Relaxed structures from a DFT study of the recoil ejection of H from the surface of initially bare α-quartz SiO2(0001), closed by siloxane bridges, then modified (added HCl: 3.5 per nm²)

They can include metastable forms, forms that only their symmetry keeps from distorting, and reference structures, such as a clean host or a free molecule. Many lattices were held, and may come from another functional. Learned potentials proposed many of the starting structures, and made any amorphous part.

A slab (5 Cl, 19 H, 77 O and 35 Si atoms), relaxed in r2SCAN with the first 56 atoms held:
136
Lattice="12.8783 0 0 -6.4392 11.153 0 0 0 24.5" pbc="T T F"
O 4.898 0.035 2
H 0.004 0.703 2.009
O 0.299 1.628 2
H 8.283 2.296 2.009
O 8.578 3.221 2
H 3.683 3.89 2.009
O 3.978 4.815 2
H -0.916 5.483 2.009
O -0.621 6.408 2
H 7.363 7.076 2.009
O 7.658 8.001 2
H 2.764 8.669 2.009
O 3.058 9.595 2
H -1.836 10.263 2.009
H 6.634 0.006 2.192
H 2.035 1.599 2.192
H 10.314 3.192 2.192
H 5.714 4.786 2.192
H 1.115 6.379 2.192
H -3.484 7.972 2.192
H 4.794 9.565 2.192
O 7.541 0.274 2.441
O 2.942 1.867 2.441
O -1.658 3.46 2.441
O 6.621 5.053 2.441
O 2.022 6.647 2.441
O -2.578 8.24 2.441
O 5.701 9.833 2.441
Si 4.106 0.968 3.098
Si -0.493 2.562 3.098
Si 7.786 4.155 3.098
Si 3.187 5.748 3.098
Si -1.413 7.341 3.098
Si 6.866 8.935 3.098
Si 2.267 10.528 3.098
O 9.677 0.513 3.697
O 5.077 2.107 3.697
O 0.478 3.7 3.697
O 8.757 5.293 3.697
O 4.157 6.887 3.697
O -0.442 8.48 3.697
O -5.042 10.073 3.697
O -0.869 1.538 4.291
O 7.41 3.131 4.291
O 2.81 4.724 4.291
O -1.789 6.317 4.291
O 6.49 7.911 4.291
O 1.891 9.504 4.291
O -2.709 11.097 4.291
Si 10.744 0.739 4.89
Si 6.144 2.333 4.89
Si 1.545 3.926 4.89
Si -3.054 5.519 4.89
Si 5.225 7.113 4.89
Si 0.625 8.706 4.89
Si -3.974 10.299 4.89
O -3.489 8.86 5.41
O 6.617 0.923 5.502
O 5.684 5.696 5.481
O 1.123 7.295 5.485
O 4.728 10.462 5.468
O 2.06 2.534 5.561
O 10.361 4.153 5.591
O 10.066 1.625 6.091
O 5.459 3.203 6.102
O 0.855 4.758 6.081
O 9.097 6.351 6.065
O 4.506 7.937 6.083
O -0.062 9.539 6.085
O -4.605 11.124 6.113
Si -3.787 7.852 6.625
Si 5.433 4.704 6.732
Si 0.822 6.248 6.677
Si 4.439 9.431 6.671
Si -0.12 11.027 6.694
Si 1.815 1.454 6.751
Si 10.108 3.091 6.804
O -0.646 6.466 7.296
O 7.654 8.114 7.29
O 4.876 0.094 7.351
O 0.356 1.63 7.388
O 3.007 9.655 7.379
O 4.076 5.069 7.536
O 8.753 3.509 7.579
O -2.632 8.079 7.721
O 5.611 9.673 7.748
O 7.426 0.087 7.847
O 6.615 4.947 7.785
O 1.9 6.45 7.847
O 2.898 1.578 7.954
O -1.652 3.084 7.981
Si -1.372 7.356 8.417
Si 6.862 8.923 8.429
Si 2.227 10.494 8.531
Si 4.141 0.776 8.619
Si -0.413 2.285 8.639
Si 7.861 4.38 8.613
Si 3.188 5.888 8.63
O -0.402 8.492 9.016
O -5.087 10.039 9.134
O 9.661 0.44 9.171
O 5.137 1.828 9.349
O 8.585 5.649 9.306
O 3.914 7.17 9.303
O 0.539 3.358 9.388
O -1.866 6.42 9.645
O 6.341 7.908 9.578
O 12.064 1.107 9.696
O -2.693 10.745 9.663
O 7.303 3.382 9.76
O 2.748 4.814 9.769
O 1.79 9.547 9.764
Si 10.868 0.147 10.211
Si -3.886 9.786 10.193
Si -3.366 6.569 10.269
Si 4.874 8.071 10.264
O -3.635 8.185 10.271
Si 0.61 8.588 10.277
O 4.65 9.699 10.327
Si 6.3 2.288 10.366
Si 1.747 3.712 10.388
O 1.303 7.198 10.693
O 2.496 2.344 10.794
O 7.085 0.979 10.868
H 7.932 1.052 11.329
H 0.884 6.556 11.283
H 3.273 2.399 11.37
O 9.374 5.983 11.764
O 4.813 7.548 11.786
Cl -0.406 9.294 11.89
Cl 5.38 3.195 11.977
H 4.442 6.679 11.965
Cl 10.32 0.803 12.064
Cl 0.922 4.49 12.111
Cl -4.407 10.362 12.062
H -3.311 6.557 12.51
